DFT results

crystal & system & method & result \\
\hline
isolated neutral H–Si atom pair & lowest unrestricted SCF solution located & scalar-relativistic r2SCAN & expectation value of S² (0.05 Å apart) 3.75; expectation value of S² (0.07 Å apart) 3.75; expectation value of S² (0.1 Å apart) 3.75; expectation value of S² (0.125 Å apart) 3.75; expectation value of S² (0.15 Å apart) 3.75; expectation value of S² (0.2 Å apart) 3.75 \\
isolated neutral Y–Tl atom pair & lowest unrestricted SCF solution located & scalar-relativistic r2SCAN & expectation value of S² (0.35 Å apart) 0.00; expectation value of S² (0.4 Å apart) 6.02; expectation value of S² (0.45 Å apart) 12.01; expectation value of S² (0.5 Å apart) 6.01; expectation value of S² (0.6 Å apart) 6.02; expectation value of S² (0.7 Å apart) 2.01 \\
isolated neutral Sc–Kr atom pair & lowest unrestricted SCF solution located & scalar-relativistic r2SCAN & expectation value of S² (1.2 Å apart) 3.76; expectation value of S² (1.3 Å apart) 0.76; expectation value of S² (1.4 Å apart) 0.76; expectation value of S² (1.5 Å apart) 0.76; expectation value of S² (1.6 Å apart) 0.77; expectation value of S² (1.8 Å apart) 0.80 \\
isolated neutral Mn–Sr atom pair & lowest unrestricted SCF solution located & scalar-relativistic r2SCAN & expectation value of S² (0.25 Å apart) 0.76; expectation value of S² (0.3 Å apart) 0.76; expectation value of S² (0.35 Å apart) 8.75; expectation value of S² (0.4 Å apart) 8.75; expectation value of S² (0.45 Å apart) 8.75; expectation value of S² (0.5 Å apart) 0.76 \\
isolated neutral F–Tl atom pair & lowest unrestricted SCF solution located & scalar-relativistic r2SCAN & expectation value of S² (0.25 Å apart) 2.01; expectation value of S² (0.3 Å apart) 2.01; expectation value of S² (0.35 Å apart) 2.01; expectation value of S² (0.4 Å apart) 2.01; expectation value of S² (0.45 Å apart) 2.01; expectation value of S² (0.5 Å apart) 2.01 \\
isolated neutral Fe–Rb atom pair & lowest unrestricted SCF solution located & scalar-relativistic r2SCAN & expectation value of S² (1.2 Å apart) 0.75; expectation value of S² (1.3 Å apart) 0.76; expectation value of S² (1.4 Å apart) 0.76; expectation value of S² (1.5 Å apart) 0.77; expectation value of S² (1.6 Å apart) 0.82; expectation value of S² (1.8 Å apart) 3.84 \\
isolated neutral Xe–Hf atom pair & lowest unrestricted SCF solution located & scalar-relativistic r2SCAN & expectation value of S² (0.9 Å apart) 0.00; expectation value of S² (1 Å apart) 0.00; expectation value of S² (1.1 Å apart) 0.00; expectation value of S² (1.2 Å apart) 0.00; expectation value of S² (1.3 Å apart) 2.01; expectation value of S² (1.4 Å apart) 6.02 \\
an isolated pair of neutral Zr and Rh atoms & lowest electronic state found, spin-unrestricted & scalar-relativistic r2SCAN & expectation value of S² (0.3 Å apart) 3.75; expectation value of S² (0.35 Å apart) 0.78; expectation value of S² (0.4 Å apart) 1.38; expectation value of S² (0.45 Å apart) 3.77; expectation value of S² (0.5 Å apart) 3.76; expectation value of S² (0.6 Å apart) 3.76 \\
an isolated pair of neutral Mg and Sc atoms & lowest electronic state found, spin-unrestricted & scalar-relativistic r2SCAN & expectation value of S² (2.8 Å apart) 3.76 \\
isolated neutral V–Pb atom pair & lowest unrestricted SCF solution located & scalar-relativistic r2SCAN & expectation value of S² (0.7 Å apart) 0.76; expectation value of S² (0.8 Å apart) 0.76; expectation value of S² (0.9 Å apart) 0.76; expectation value of S² (1 Å apart) 0.77; expectation value of S² (1.1 Å apart) 0.93; expectation value of S² (1.2 Å apart) 1.12 \\
an isolated pair of neutral Ar and Ni atoms & lowest electronic state found, spin-unrestricted & scalar-relativistic r2SCAN & expectation value of S² (0.5 Å apart) 0.00; expectation value of S² (0.6 Å apart) 0.00; expectation value of S² (0.7 Å apart) 0.00; expectation value of S² (0.8 Å apart) 0.00; expectation value of S² (0.9 Å apart) 0.00; expectation value of S² (1 Å apart) 0.00 \\
an isolated pair of neutral He and I atoms & lowest electronic state found, spin-unrestricted & scalar-relativistic r2SCAN & expectation value of S² (0.1 Å apart) 0.75; expectation value of S² (0.125 Å apart) 0.75; expectation value of S² (0.15 Å apart) 0.75; expectation value of S² (0.2 Å apart) 0.75; expectation value of S² (0.25 Å apart) 0.75; expectation value of S² (0.3 Å apart) 0.75 \\